{"formula": "WVN₂", "sg": "Pmm2", "xc": "PET-OMAD-S (machine-learned potential)", "Hill-averaged shear modulus GH [GPa]": 183.1, "VRH-averaged elastic modulus E [GPa]": 465.1, "polycrystalline Poisson's ratio ν (Hill average)": 0.270, "isotropic aggregate VP [km s⁻¹]": 7.031, "aggregate shear-wave velocity VS [km s⁻¹]": 3.946, "Debye characteristic temperature from elastic data [K]": 622.2}
{"formula": "Mg4GeSiO8", "sg": "I-4", "xc": "SevenNet-0 (machine-learned potential)", "ΔEf [eV/atom]": -2.6}
{"formula": "Ge₃SSeTe", "sg": "P3m1", "xc": "PET-OMat-S (machine-learned potential)", "ΔEf [eV/atom]": -0.2}
{"formula": "LaNi2Si", "sg": "R-3m", "xc": "PBEsol", "theoretical band gap Eg [eV]": 0.0}
{"formula": "ZrSnS₄", "sg": "P2/m", "case": "at 2 GPa", "xc": "PET-MAD-S 1.6+D3(BJ) (machine-learned potential)", "remark": "without LO-TO splitting", "ω_max(Γ) [cm⁻¹]": 349}
{"formula": "SiO₂", "sg": "Ima2", "case": "+1% uniaxial strain along [100]", "xc": "PBEsol", "a [Å]": 9.961, "cell length b [Å]": 8.550, "lattice constant c [Å]": 5.137, "ρ_calc [g/cm³]": 1.825, "nearest-neighbor distance averaged over all atoms [Å]": 1.616, "shortest O nearest-neighbour distance [Å]": 1.610, "experimental value": "unstrained SiO2 (amorphous, fused quartz fiber): density = 2.2 g/cm³"}
{"formula": "Ti₃P₂S₃", "sg": "P-62m", "xc": "r2SCAN", "theoretical band gap Eg [eV]": 0.0}
{"formula": "AgCuSn", "sg": "I4/mmm", "case": "+2% uniaxial strain along [110]", "xc": "BLYP", "electronic DOS in a window of about ±0.2 eV centered on the Fermi energy [states/eV per atom]": 0.327}